Calculated properties

compound & space group & case & theory & remark & result \\
\hline
BaTiO₃ & #99 & cleavage along the (001) plane, tetragonal perovskite structure, cut between atomic planes 1.97 Å apart, with O outermost on one side and Ba on the other & r2SCAN+rVV10 on r2SCAN geometries & not checked against measurements; in r2SCAN the structure is unstable, or nearly so, even before it's strained & rigid-block cohesive strength estimated at the separation of maximum traction in r2SCAN 14.8 GPa \\
Ga-Zn-O in the amorphous phase (Ga:Zn at. ratio 1:1) & - & O atom (bonded to 2 Ga and 1 Zn; 2.73 Å from the defect) at an O vacancy holding two H (charge +2; as one H on metal and a hydroxyl; the missing O was bonded to 2 Ga and 1 Zn; nearest metals Ga at 1.5 Å, Zn at 2.4 Å, Ga at 2.5 Å, Zn at 3.1 Å and Zn at 3.3 Å) & r²SCAN & such values missed their lab check; a learned potential made the glass & ¹⁷O quadrupole coupling C_Q (eQV_zz/h) 4.35 MHz; EFG tensor asymmetry 0.23 \\
additional Sc atom in carbon-doped oxide (SiCOH) with one methyl per Si atom & - & Fermi level at mid-gap & DD-PBE0 on r2SCAN geometries & not checked against measurements; the glass is a bond-switching model; a higher charge may be more stable & lowest-energy charge state 1 e \\
HF-loaded (1.0 per nm²) GaN(10-10) with one OH bound to each top Ga and one H bound to each top N & - & reaction HF(g) → HF(surface, split or whole), 0.99 nm² cell & rev-vdW-DF2//r2SCAN+rVV10 & not checked against measurements; a rebuilt layer, which a real surface needn't reach & mean reaction energy between zero coverage and this coverage -1.12 eV \\
gaseous Si(tBu)F3 & - & name: (tert-butyl)trifluorosilane & binary-encounter-Bethe (BEB) theory on Hartree-Fock orbitals with an ωB97M-V threshold & this method missed its lab check & maximum total electron-impact ionization cross section 14.6 Å² \\
gaseous MoSCl4 & - & name: tetrachlorosulfidomolybdenum & G0W0@ωB97X-D3(BJ)//ωB97X-D3(BJ) & not checked against measurements & binding energy of occupied level 1 counted down from the HOMO, degenerate levels counted once 10.7 eV; binding energy of occupied level 2 counted down from the HOMO, degenerate levels counted once 11.0 eV; binding energy of occupied level 3 counted down from the HOMO, degenerate levels counted once 11.5 eV; binding energy of occupied level 4 counted down from the HOMO, degenerate levels counted once 12.5 eV; binding energy of occupied level 5 counted down from the HOMO, degenerate levels counted once 12.8 eV; binding energy of occupied level 6 counted down from the HOMO, degenerate levels counted once 13.5 eV \\
fluorinated monoclinic HfO₂(-111) with a surface F density of 18.3 × 10¹⁴ cm⁻² & - & F atom (bonded to W, and to Hf of the surface) of intact adsorbed WF6, coverage 0.76 per nm² & r2SCAN ΔSCF on r2SCAN+rVV10 geometries & its lab check passed, but had no case like this; the surface is metastable, as it has a lower form; a bond of the surface opens & F 1s core ionization energy (relative to the vacuum level of the surface with no adsorbate, calibrated using one experimental peak) 693.43 eV \\
aqueous-phase hydrolytic cleavage of the Si–F bond of Si(OH)₃-F with H₃O⁺ as the acid & - & 1 further explicit water, etchant at 1 mol/L, associative path & PBE0-D3(BJ)/SMD//B3LYP-D4 & this method missed its lab check; with so few waters the separated reactants lie too high, so the etchant seems too reactive & ΔGRC relative to isolated reactants (T = 25 °C) 23.5 kJ mol⁻¹; Gibbs free energy of the first transition state (Si-O bond formation) relative to the separated reactants at 25 °C 65.7 kJ mol⁻¹; ΔGIM relative to the sum of the isolated reactants (adduct intermediate, T = 25 °C) 61.0 kJ mol⁻¹; G_rel of transition state 2 (H transfer and Si–F bond rupture, 25 °C, zero at the isolated reactants) 115.3 kJ mol⁻¹; relative Gibbs energy of the post-reaction complex (25 °C, separated reactants as zero) 68.3 kJ mol⁻¹ \\
sinoite (Si₂N₂O) & - & Mn atom occupying a Si lattice site, net spin 3 μB at charge 0 and 4 μB at charge -1 & r²SCAN & such values missed their lab check & emission bandwidth at 0 K for electron capture by a center of charge 0 0.62 eV; PL FWHM (0 K, hole capture, initial charge -1) 0.57 eV \\
formation of CHOH* and O* from HCOOH* on the Mo(110) slab with Cp preadsorbed at a surface density of 2.3 nm⁻² & - & 1.75 nm² cell & rev-vdW-DF2 & this method missed its lab check on clean surfaces' barriers; the barrier may be too high, as the path starts above the reactants' lowest state & activation barrier relative to the adsorbed reactant 0.49 eV \\
α-cristobalite SiO2(101) with 4.9 single silanols per nm² & - & reaction O-Al(OH)(OiPr)* + H2O → O-Al(OH)2* + iPrOH (co-reactant's ligand exchange; following O-H* + AlMe2(OiPr) → O-AlMe(OiPr)* + CH4 and then O-AlMe(OiPr)* + H2O → O-Al(OH)(OiPr)* + CH4; the grafted Al is bonded to one O and one OH of the surface), 1.63 nm² cell & r2SCAN+rVV10 & - & highest occupied level of the slab relative to the vacuum level after the reaction and removal of any gaseous product -7.43 eV; slab ε_LUMO referenced to the vacuum level (after the step, any evolved gas removed) -1.52 eV; difference in surface-normal dipole per cell, reacted surface without any gaseous product minus the step's starting surface (positive towards the vacuum) -0.12 e Å \\
initially bare rutile TiO2(110), after replacing 0.9 O per nm² by S & - & 1.15 nm² cell & HSE06//r2SCAN+rVV10 & sensitive to the slab's thickness & vacuum level shift relative to the unmodified surface, referenced to the electrostatic potential deep in the slab 0.15 eV \\
interstitial oxygen near the interface between HfO₂ and Si(001) & - & 0.9 Å into the amorphous HfO2 from interface 2, the lower (001) face of Si against HfO2, bonded to 1 Hf + 1 Si at charge 0, bonded to 1 Hf + 1 Si at charge -2 & HISS & one site in one model; a metastable level in HSE06; its rebonding leaves an atom further out short of a bond; the same calculation in HSE06 missed its lab check & defect level (-1/-2) above EV of silicon 0.44 eV \\
Ga3AlP4 & P-43m & Mn on Al's site, an ordered alloy, in the growth that favours it most, with chemical potentials relative to the elements of -1.01 eV for Mn and -1.28 eV for Al & r2SCAN with HSE06 band edges & not checked against measurements & formation energy in the +2 charge state with the Fermi level at the valence band maximum 1.17 eV; formation energy in the +1 charge state with the Fermi level at the valence band maximum 0.84 eV; formation energy in the 0 charge state with the Fermi level at the valence band maximum 1.15 eV; formation energy in the -1 charge state with the Fermi level at the valence band maximum 1.84 eV; formation energy in the -2 charge state with the Fermi level at the valence band maximum 4.50 eV; defect formation energy with EF halfway between the VBM and CBM 0.70 eV \\
BaF₂ & #225 & fluorite-type structure, in tension along [111], other stresses relaxed & r²SCAN & - & tensile modulus at low strain 69 GPa \\
Ga-Zn-O in the amorphous phase (Ga:Zn at. ratio 1:2) & - & O atom (bonded to 1 Ga and 3 Zn; 2.95 Å from the defect) at an O vacancy (charge +2; the missing O was bonded to 1 Ga and 3 Zn; nearest metals Zn at 2.3 Å, Zn at 2.8 Å, Zn at 3.3 Å, Zn at 3.3 Å and Zn at 3.6 Å) & LAK on r2SCAN geometries & such values missed their lab check; a learned potential made the glass; includes a lasting rearrangement of the glass & ¹⁷O quadrupole coupling C_Q (eQV_zz/h) -1.72 MHz \\
MeOH adsorbed on AlN(10-10), with one OH on each top Al and one H on each top N & - & coverage 1.08 per nm², intact & r2SCAN+rVV10 & not checked against measurements; the surface is metastable, as it has a lower form & E_ads (negative for stable adsorption) -0.69 eV \\
CH₃OH* → CH₃O* + H* step on the (10-15) facet of Ru precovered with 0.6 p-cymene per nm² & - & 1.69 nm² cell, cymene: p-cymene & optB88-vdW//rev-vdW-DF2 & the same calculation in rev-vdW-DF2 missed its lab check on clean surfaces' barriers; the search may have missed a lower arrangement of the layer; the clean surface's cell may differ in width & coverage-induced shift of the transition-state energy from its clean-surface value, both relative to the gas phase 0.11 eV \\
amorphous multicomponent oxide with In, Ga and Zn cations in a mole ratio of 2:1:2 & - & Zn atom (bonded to 4 O; 3.65 Å from the defect) at an O vacancy (charge +2; the missing O was bonded to 2 In and 1 Ga; nearest metals Ga at 2.0 Å, In at 2.4 Å, In at 2.4 Å, Zn at 3.1 Å and Ga at 3.3 Å) & r²SCAN & such values missed their lab check; a learned potential made the glass & ⁶⁷Zn quadrupolar coupling constant C_Q 15.9 MHz; EFG tensor asymmetry 0.64 \\
β-Si₃N₄ & - & O interstitial next to a Mg atom occupying a Si lattice site, charge -1, spin 1/2, about Cs symmetry, nucleus: Mg with 4 N at 1.91 to 2.22 Å and 1 O at 2.25 Å, part of the defect, 2.25 Å from the atom with the most spin & HSE06 & the isotropic part lacks core polarization & isotropic HFCC of magnesium-25 2.33 MHz; axial component b of the ²⁵Mg hyperfine tensor (A∥ = A_iso + 2b) -0.17 MHz \\
Σ5 (001) coincidence-site-lattice twist boundary decorated with boron in body-centred cubic tungsten & - & 1.0 solute atoms per nm² & r²SCAN & this method missed its lab check & segregation energy at the most stable site, relative to the most stable site in bulk W (negative = bound) -4.51 eV \\
CH₃CH₂OH(ads) → CH₂CH₂OH(ads) + H(ads) on Rh(111) with 1.3 nm⁻² of preadsorbed hexafluoroacetylacetonate & - & 1.57 nm² cell, hfac: hexafluoroacetylacetonate & RPBE//rev-vdW-DF2 & any barrier to entering the layer is left out & transition-state energy referenced to the vapour-phase reactant 0.71 eV \\
α-Al₂O₃ & #167 & C atom occupying an O lattice site next to a C atom occupying an Al lattice site, in its lowest form at each charge & HSE06 & not checked against measurements & relaxation volume at charge -3, Fermi level at the top of the valence band 15.3 Å^3; relaxation volume in charge state -3 with the Fermi level at the conduction band minimum -9.3 Å^3; linear strain dependence of the formation energy under in-plane biaxial tension on (001), defect charge -3, Fermi level pinned at the valence band edge -676 meV/%; minimum ∂E_form/∂ε over orientations, uniaxial tension along [100] with lateral relaxation, charge state -3, Fermi level at Ev -296 meV/%; max. dE_f/dε over orientations (uniaxial stress ∥ [100], tensile ε > 0, q = -3, EF = E_VBM) -157 meV/% \\
HfSiO₄ & #141 & La atom occupying a Hf lattice site next to a B atom occupying a Si lattice site, in its lowest form at each charge & r²SCAN & the pair may not be bound; not checked against measurements & lowest principal value of the defect elastic dipole, q = -2, Fermi energy at the valence-band maximum (expansion positive) 15.7 eV; median eigenvalue of Pij for q = -2 and EF = Ev (positive = lattice expansion) 18.2 eV; most positive principal value of the elastic dipole tensor for charge state -2, Fermi level pinned at the VBM (positive for an expansive defect) 18.6 eV \\